Calculated properties

Task: estimate the HSE06 result for V_O-Nb_Zr in monoclinic zirconia (charge -1, spin 1, on the O site with 4 Zr at a mean 2.21 Å, about C1 symmetry, nucleus: Zr with 7 O at 2.05 to 2.29 Å, 3.43 Å from the atom with the most spin) (remark: hardly checked against measurements for such a metal; the isotropic part is numerically unsure by about 3 MHz; the isotropic part lacks core polarization).
Answer: a_iso(⁹¹Zr) -4.67 MHz

Task: estimate the PBEsol on HSE06 geometries result for Y_Hf-W_Hf in HfZrO4 (HZO) (Pc) (polar orthorhombic phase, Hf and Zr in alternate (001) planes, charge -1, spin 1, about C1 symmetry, nucleus: Zr with 7 O at 2.05 to 2.24 Å, 3.43 Å from the atom with the most spin) (remark: hardly checked against measurements for such a metal; the isotropic part is numerically unsure by about 3 MHz; the isotropic part lacks core polarization).
Answer: a_iso(⁹¹Zr) -9.49 MHz